{"compound": "Pb6ZnSe7", "space_group": "I4/mmm", "method": "PBEsol", "remark": "doubtful", "mh* (harmonic average over directions) [mₑ]": 0.207}
{"compound": "AgCuGa2S2Te2", "space_group": "C2", "method": "PBEsol", "mh* (harmonic average over directions) [mₑ]": 0.130, "polycrystalline shear modulus in the Voigt-Reuss-Hill approximation [GPa]": 23.09, "aggregate Young's modulus Y (VRH) [GPa]": 61.67, "highest Γ-point phonon frequency of the simulation cell [cm-1]": 309.2, "Hill-averaged Poisson ratio": 0.335, "longitudinal wave velocity of the polycrystalline aggregate [km s⁻¹]": 4.100}
{"compound": "Li4OI2", "space_group": "I4/mmm", "method": "WC", "remark": "doubtful", "mh* (harmonic average over directions) [mₑ]": 1.586}
{"compound": "Sr2MgP2", "space_group": "Cmc2_1", "method": "r²SCAN", "mh* (harmonic average over directions) [mₑ]": 0.643}